Computed values

In2Nb4CN (P-3m1)
functional: DFT-r2SCAN
L* value: 75
CIELAB red-green coordinate a*: 1
CIE b*: -2
CIELAB chroma: 3

Sc6GeAs2S3 (C2/m)
functional: DFT-r2SCAN
L* value: 66
CIELAB red-green coordinate a*: -1
CIE b*: 2
CIELAB chroma: 2

Ru2FeSn (Fm-3m)
functional: DFT-r2SCAN
L* value: 81
CIELAB red-green coordinate a*: -3
CIE b*: 1
CIELAB chroma: 3

Bi10Te3 (R-3m)
functional: r²SCAN+rVV10
L* value: 88
CIELAB red-green coordinate a*: -3
CIE b*: -4
CIELAB chroma: 4

Mg2RhGa3 (P63/mmc)
functional: DFT-r2SCAN
L* value: 81
CIELAB red-green coordinate a*: 1
CIE b*: 3
CIELAB chroma: 3

Sc4Pd3Zn2 (C2/m)
functional: DFT-r2SCAN
L* value: 72
CIELAB red-green coordinate a*: 4
CIE b*: 3
CIELAB chroma: 5

SnGaMg6 (Amm2)
functional: DFT-r2SCAN
L* value: 93
CIELAB red-green coordinate a*: 0.00
CIE b*: 0.00
CIELAB chroma: 0.00

Cu9Mg3La2 (C222)
functional: DFT-r2SCAN
L* value: 81
CIELAB red-green coordinate a*: 1
CIE b*: 0.00
CIELAB chroma: 2